Calculated properties

Crystal, Case, Functional, Remark, Result
dissociation of adsorbed HCHO into adsorbed CH2 and O on PF3-precovered Ir(111) (2.9 PF3 per nm²), A = 1.03 nm², harmonic transition-state theory on RPBE//rev-vdW-DF2, an adsorbed state may be short-lived, "log10 of the reverse rate coefficient in s⁻¹ per surface site at 300 °C, for unit coverages of the reacting species 3.1"
aniline on the bare GaSb(110) surface, "intact molecule, surface coverage 0.63 nm^-2", RPBE-D3//r²SCAN+rVV10, the same calculation in r2SCAN+rVV10 missed its lab check, ΔE_ads (negative means binding) -0.99 eV